* K3TaNb2O9 in Cmmm, +1% uniaxial strain along [010], other dimensions held: GGA-PBEsol mean nearest-neighbour (NN) spacing 2.163 Å, minimum first-shell coordination distance d_min of Nb 1.994 Å, largest Nb–ligand distance in the first coordination shell 2.004 Å
* FeRuBi₂O₆ in R3, +1.6% uniaxial strain along [0001], other dimensions held: r²SCAN mean nearest-neighbour (NN) spacing 2.079 Å, minimum first-shell coordination distance d_min of Fe 1.976 Å, largest Fe–ligand distance in the first coordination shell 2.142 Å
* Ti₃C₂Ge in P6₃/mmc, +1.5% biaxial strain in the (0001) plane, other dimensions held: GGA-PBEsol mean nearest-neighbour (NN) spacing 2.219 Å, minimum first-shell coordination distance d_min of C 2.090 Å, largest C–ligand distance in the first coordination shell 2.198 Å
* Ge3NbO8 in P-4m2, on the lattice of Hf3NbO8: GGA-PBEsol mean nearest-neighbour (NN) spacing 1.944 Å, mean distance between the germanium site and the 4 closest atoms 1.961 Å
* TiHfN in Cmmm, +2.4% uniaxial strain along [010], other dimensions held: GGA-PBEsol mean nearest-neighbour (NN) spacing 2.134 Å, minimum first-shell coordination distance d_min of Ti 2.082 Å, largest Ti–ligand distance in the first coordination shell 2.100 Å
* MoW₂S₃Se₃ in Cm, +1.5% biaxial strain in the (001) plane, other dimensions held: PBE+D3(BJ) mean nearest-neighbour (NN) spacing 2.457 Å, minimum first-shell coordination distance d_min of S 2.413 Å, largest S–ligand distance in the first coordination shell 2.429 Å
* CrNbO4 in Cmmm, on the lattice of VNbO4: GGA-PBE mean nearest-neighbour (NN) spacing 1.996 Å, mean distance between the chromium site and the 6 closest atoms 2.002 Å
* Ti₂ZrHfO₈ in Pm, +1.5% shear strain between [001] and [010]: GGA-PBEsol mean nearest-neighbour (NN) spacing 1.884 Å, minimum first-shell coordination distance d_min of Ti 1.791 Å, largest Ti–ligand distance in the first coordination shell 1.998 Å